Computed values

compound & system & theory & remark & Bader charge of the reacting Hf atom at the transition state [e] & Bader charge of the reacting F atom at the transition state [e] & Bader charge of the reacting Ga atom at the transition state [e] & Bader charge of the reacting Cl atom at the transition state [e] \\
\hline
fluorinated monoclinic HfO2(-111) surface at a F coverage of 18.3 nm⁻² & ligand transfer F* + GaCl3 → Cl* + GaFCl2, which hands Cl to a top Hf atom (originally bonded to 5 F and 3 O), 1.31 nm² supercell & r²SCAN+rVV10 & other bonds change too; the starting site has a lower form; the surface is metastable, as it has a lower form & 2.76 & -0.75 & 1.82 & -0.61 \\